First-principles data

## splitting of SiH3OH* into co-products SiH3* and OH* on the (10-15) face of ruthenium
rev-vdW-DF2 results
remark: this method missed its lab check; it probably has a faster way to split; only an estimate, as no saddle converged; a reactant or product has no intact minimum
Ea,app (from the gas-phase reactant): -1.68 eV

## amorphous In-Ga-Zn oxide (In:Ga:Zn = 1:3:6), Ga atom (with a share of the trapped electrons; neighbours O at 1.79, 1.85, 1.87 and 1.93 Å; nearest metal In at 3.05 Å; 2.28 Å from the defect) at an O vacancy (charge 0; the missing O was bonded to 2 In, 1 Ga and 1 Zn; nearest metals Zn at 1.8 Å, In at 1.8 Å, Ga at 2.3 Å, In at 2.6 Å and Zn at 3.3 Å)
r2SCAN results
remark: not checked against measurements; a learned potential made the glass; it may ionize in a larger cell; with the core hole its sign may differ
initial-state chemical shift of the Ga 1s binding energy from its mean in the defect-free film: -0.09 eV
change in the atom's initial-state Ga 1s binding energy on introducing the defect: 0.32 eV

## α-aluminium trifluoride (space group R-3c, no. 167), Ni-on-Al substitution (NiAl)
r2SCAN results
distance between Ni and its nearest neighbor F in the -1 charge state: 1.96 angstrom
off-center displacement of Ni (charge state -1): 0.00 angstrom

## am-InGaZnO4, hydroxyl's O at an O vacancy holding two H (charge +2)
LAK on r2SCAN geometries results
remark: such values missed their lab check; a learned potential made the glass; some sites aren't minima in HSE06; some sites include a lasting rearrangement of the glass
absolute value of C_Q(¹⁷O), averaged over 15 sites: 5.63 MHz
smallest magnitude of C_Q = e²qQ/h for ¹⁷O among 15 sites: 3.67 MHz
max abs(C_Q) of ¹⁷O over 15 sites: 7.75 MHz
1σ variation over 15 sites in the unsigned ¹⁷O NMR quadrupolar coupling C_Q: 0.99 MHz
4-site mean of the magnitude of C_Q = eQV_zz/h for O-17 bound to 1 In and 1 Ga: 5.15 MHz
size of the quadrupole coupling C_Q of ¹⁷O (mean over the 3 sites where it's bonded to 1 In, 1 Ga and 1 Zn): 5.73 MHz

## a free-standing (-111) film of 6 cation layers cut from monoclinic (P21/c) Hf0.5Zr0.5O2, Hf and Zr in alternate planes, bare, doped with 1 Ge for Hf per 44 Å² cell, dopants in the second cation layer
one-shot HSE06 on r2SCAN+rVV10 orbitals and geometries results
remark: the same calculation in r2SCAN+rVV10 missed its lab check
segregation energy from the film's middle (negative if favorable): -0.031 eV per Ge

## amorphous Al2O3 with a surface OH density of 7.2 nm⁻², Br atom (bonded to Ti; accepting an H bond from O; one of 2 alike) of intact adsorbed TiBr4, adsorbed at an areal density of 0.90/nm²
PBEsol ΔSCF on r2SCAN+rVV10 geometries results
remark: its lab check passed, but had no case like this; one small patch, and a learned potential made the glass; the surface is metastable, as it has a lower form; partly dissociated, with a bond stretched by over 18%; a bond of the surface opens
Br 3d5/2 core-electron binding energy (CEBE) from the adsorbate-free substrate's vacuum level on a scale anchored to one measured line: 73.60 eV

## palladosilicide (dipalladium silicide)
r2SCAN+rVV10//rev-vdW-DF2 results
remark: counts from a falsely ferromagnetic state of an element
heat of formation at 298 K from harmonic phonons: -0.694 eV per atom

## a-InGaZnO (In:Ga:Zn = 3:1:1), O atom (bonded to 2 Ga and 1 Zn; 2.58 Å from the defect) at an O vacancy holding one H (charge +1; as H on metal; the missing O was bonded to 2 In and 1 Ga; nearest metals Ga at 1.6 Å, In at 2.2 Å, In at 2.6 Å, In at 3.2 Å and In at 3.6 Å)
r2SCAN results
remark: not checked against measurements; a learned potential made the glass; without the cell's charged background, about 0.2 eV higher per unit of positive charge; with the core hole its sign may differ
initial-state chemical shift of the O 1s binding energy from its mean in the defect-free film: 0.60 eV
change in the atom's initial-state O 1s binding energy on introducing the defect: -0.15 eV

## bond scission of adsorbed MoO2F that gives MoOF* and O* on molybdenum (321)
r2SCAN+rVV10//rev-vdW-DF2 results
remark: this method puts whole depositions too far uphill
ΔE_rxn (species adsorbed separately): -0.45 eV

## gas-phase dissociation Si(NHtBu) → Si + NHtBu
CCSD(T)//ωB97X-D3(BJ) results
remark: not checked against measurements
ΔE_diss(0 K): 4.18 eV

## α-quartz SiO2 (space group P3221), Fe on Si's site, charge +1, spin 3/2, about C2 symmetry, nucleus: Fe with 4 O at 1.69 Å, part of the defect and with the most spin
r2SCAN on HSE06 geometries results
remark: transition-metal guests' couplings missed their lab check; the orbital term is left out, and may be large
⁵⁷Fe Fermi contact coupling: -12.5 MHz
anisotropic ⁵⁷Fe hyperfine coupling constant b (A∥ = a + 2b): -3.57 MHz

## the reaction SiH2I2* → SiH2I* + I* on Si-terminated Mo3Si(110)
r2SCAN+rVV10//rev-vdW-DF2 results
remark: the same calculation in rev-vdW-DF2 missed its lab check; it probably has a faster way to split
Ea from the adsorbed reactant: 0.14 eV
Ea,app (from the gas-phase reactant): -1.83 eV